Computed values

crystal & case & method & remark & result \\
\hline
amorphous In-Ga-Zn-O (In:Ga:Zn = 3:1:2) & Zn atom (bonded to 4 O; 3.86 Å from the defect) at interstitial H (charge +1; as a hydroxyl; nearest metals Zn at 2.2 Å, Ga at 2.5 Å, Ga at 2.8 Å, Zn at 2.8 Å and In at 3.0 Å) & LAK on r²SCAN geometries & such values missed their lab check; a learned potential made the glass & quadrupole coupling C_Q of ⁶⁷Zn -19.1 MHz \\
amorphous In-Ga-Zn-O (In:Ga:Zn = 4:2:3) & Zn atom (bonded to 4 O; 2.69 Å from the defect) at interstitial H (charge +1; as a hydroxyl; nearest metals Ga at 2.4 Å, Zn at 2.5 Å, In at 2.5 Å, Zn at 2.7 Å and In at 2.7 Å) & r2SCAN & such values missed their lab check; a learned potential made the glass & quadrupole coupling C_Q of ⁶⁷Zn 25.9 MHz; field-gradient asymmetry η 0.80 \\
amorphous In-Zn oxide (In:Zn = 1:3) & Zn atom (bonded to 4 O; 2.92 Å from the defect) at interstitial H (charge +1; as a hydroxyl; nearest metals Zn at 2.4 Å, Zn at 2.4 Å, Zn at 2.5 Å, Zn at 2.9 Å and Zn at 2.9 Å) & HSE06 on r²SCAN geometries & such values missed their lab check; a learned potential made the glass & quadrupole coupling C_Q of ⁶⁷Zn 18.5 MHz \\
amorphous GaZnO_x (Ga/Zn = 1/5) & Zn atom (bonded to 5 O; to 4 O without the defect; 3.55 Å from the defect) at an O vacancy (charge +2; the missing O was bonded to 1 Ga and 3 Zn; nearest metals Zn at 2.3 Å, Zn at 2.4 Å, Ga at 2.7 Å, Zn at 2.7 Å and Zn at 3.2 Å) & LAK on r²SCAN geometries & such values missed their lab check; a learned potential made the glass; the sign means little, as η is near 1 & quadrupole coupling C_Q of ⁶⁷Zn 17.0 MHz \\
amorphous In-Ga-Zn-O (In:Ga:Zn = 3:1:1) & Zn atom (bonded to 5 O; 3.90 Å from the defect) at an O vacancy holding one H (charge -1; as H on metal; the missing O was bonded to 3 In; nearest metals In at 1.8 Å, In at 2.0 Å, In at 2.5 Å, Zn at 2.6 Å and In at 3.6 Å) & r2SCAN & such values missed their lab check; a learned potential made the glass; metals trap two of the electrons, and in HSE06 such forms are almost never as stable as charge +1 & quadrupole coupling C_Q of ⁶⁷Zn 27.5 MHz; field-gradient asymmetry η 0.75 \\
amorphous In-Ga-Zn oxide (In:Ga:Zn = 1:3:6) & Zn atom (bonded to 4 O; 2.54 Å from the defect) at an O vacancy (charge +2; the missing O was bonded to 1 Ga and 3 Zn; nearest metals Zn at 2.1 Å, Ga at 2.3 Å, Zn at 2.5 Å, Zn at 2.6 Å and Zn at 3.1 Å) & LAK on r²SCAN geometries & such values missed their lab check; a learned potential made the glass; includes a lasting rearrangement of the glass & quadrupole coupling C_Q of ⁶⁷Zn 32.1 MHz \\
low-density amorphous structure of InGaZnO4 at 5.24 grams per cubic centimetre & Zn atom (bonded to 4 O at 1.92 to 2.09 Å), defect-free, quenched sample 1 & HSE06 on r²SCAN geometries & such values missed their lab check; a learned potential made the glass & quadrupole coupling C_Q of ⁶⁷Zn 31.1 MHz \\
amorphous In-Ga-Zn-O (In:Ga:Zn = 1:3:2) & Zn atom (neighbours O at 1.90, 2.01, 2.08 and 2.20 Å; nearest metal Zn at 3.04 Å; 3.81 Å from the defect) at an O vacancy (charge +2; the missing O was bonded to 3 Ga; nearest metals Ga at 1.7 Å, Ga at 1.9 Å, Zn at 3.1 Å, Zn at 3.3 Å and Ga at 3.4 Å) & HSE06 on r²SCAN geometries & such values missed their lab check; a learned potential made the glass; includes a lasting rearrangement of the glass & quadrupole coupling C_Q of ⁶⁷Zn 40.1 MHz; field-gradient asymmetry η 0.38 \\